Simulation summary

At the r2SCAN+U level, graftonite-type Fe3P2O8 shows a formation enthalpy of -2.14 eV per atom.
According to DFT-r2SCAN, MnB3 (space group #12) has a formation enthalpy of -0.24 eV per atom.
According to DFT-r2SCAN, EuH2B2O3 (space group #150) has a formation enthalpy of -1.98 eV per atom.
At the r2SCAN+U level, FeMnF6 (space group #15) shows a formation enthalpy of -2.69 eV per atom.